Calculated properties

Task: estimate the revTPSS result for B2 MoW.
Answer: electronic density of states near the Fermi level (within about 0.4 eV) 0.540 states/eV per atom

Task: estimate the HSEsol result for a (11-20)-oriented surface of In5NP2Sb2 (R3m) (film thickness 6.3 Å) (remark: doubtful: the cells may differ in a second way, such as a distortion that only some of them made, so their differences needn't come from the stated change).
Answer: calculated bandgap 1.0 eV